formula & symmetry & method & B$_0$ [GPa] \\
\hline
tetragonal Ir$_2$MnW & P4/mmm & DFT (r2SCAN) & 250 \\
hexagonal Bi$_2$Ca$_3$Pd$_{15}$ & P-6m2 & DFT (r2SCAN) & 123 \\